DFT results

According to MACE-MPA-0 (machine-learned potential), Al6BAs7 (R3m) has a bulk modulus B0 of 83 GPa.